Calculated properties

monoclinic zirconium oxide (P2₁/c), Al interstitial migration, path: the lowest for long-range travel within one plane, charge +3
functional: DFT (PBEsol)
remark: not checked against measurements
lowest principal value of the saddle's elastic dipole less the ground state's orientation average (positive if it expands the crystal): -13.3 eV
middle principal value of the saddle's elastic dipole less the ground state's orientation average (positive if it expands the crystal): 8.9 eV
highest principal value of the saddle's elastic dipole less the ground state's orientation average (positive if it expands the crystal): 16.5 eV

fcc metallic rhodium, diffusion of the Zr_Rh-V_Rh complex, path: the lowest for long-range travel
functional: DFT (r2SCAN)
remark: the same calculation in PBEsol missed its lab check
lowest principal value of the saddle's elastic dipole less the ground state's orientation average (positive if it expands the crystal): -2.6 eV
middle principal value of the saddle's elastic dipole less the ground state's orientation average (positive if it expands the crystal): 4.3 eV
highest principal value of the saddle's elastic dipole less the ground state's orientation average (positive if it expands the crystal): 14.5 eV

C54 titanium disilicide (Fddd), diffusion of the Zn_Ti-V_Ti complex, path: the lowest for long-range travel along one line
functional: RPBE
remark: not checked against measurements
lowest principal value of the saddle's elastic dipole less the ground state's orientation average (positive if it expands the crystal): 2.3 eV
middle principal value of the saddle's elastic dipole less the ground state's orientation average (positive if it expands the crystal): 10.6 eV
highest principal value of the saddle's elastic dipole less the ground state's orientation average (positive if it expands the crystal): 15.0 eV

4H-silicon carbide, N interstitial migration, path: the lowest for long-range travel within one plane, charge -1
functional: hybrid DFT (HSE06)
remark: a rival form or path lies close; not checked against measurements
lowest principal value of the saddle's elastic dipole less the ground state's orientation average (positive if it expands the crystal): -11.5 eV
middle principal value of the saddle's elastic dipole less the ground state's orientation average (positive if it expands the crystal): 2.9 eV
highest principal value of the saddle's elastic dipole less the ground state's orientation average (positive if it expands the crystal): 13.7 eV